Computed values

With DFT (PBEsol), we obtain for ZnSiSb2 [I-42d] an electron band mass of 0.15 m0.

Calculations on Ga2Ge2O7 [No. 14] with r2SCAN+D3(BJ)-ATM yield an electron band mass of 0.31 m0.

Calculations on ZnP2 [No. 33] with DFT (PBEsol) yield an electron band mass of 0.48 m0.

With TPSS, we obtain for Pt4Ag2SeS5 [No. 8] (remark: doubtful: the gap is so narrow that the bands may be inverted) an electron band mass of 0.22 m0.

Calculations on Ba2CN2Br2 [No. 12] with r2SCAN+SOC yield an electron band mass of 0.44 m0.

Calculations on an ultrathin sheet of Ge2O3 [No. 148] (2 layers thick) with DFT-LDA yield an electron band mass of 1.57 m0.

Calculations on RbLiCuAs [P21/m] with DFT (PBEsol) yield an electron band mass of 0.29 m0.

With r2SCAN+D3(BJ), we obtain for an ultrathin sheet of CdAt2 [No. 166] (3 layers thick) (remark: doubtful) an electron band mass of 0.38 m0.

Calculations on a sheet of Sn5S8Se2 [C2/m] (1 layer) with rVV10 (remark: doubtful) yield an electron band mass of 0.44 m0.

Calculations on an ultrathin sheet of WMoSSe3 [No. 11] (4 layers thick) with r2SCAN+D3(BJ)-ATM yield an electron band mass of 1.20 m0.

Calculations on LaAuS2 [No. 12] with PBEsol+D3(BJ) yield an electron band mass of 0.42 m0.

Calculations on Cu2HgSiS3Se [No. 8] with WC yield an electron band mass of 0.10 m0.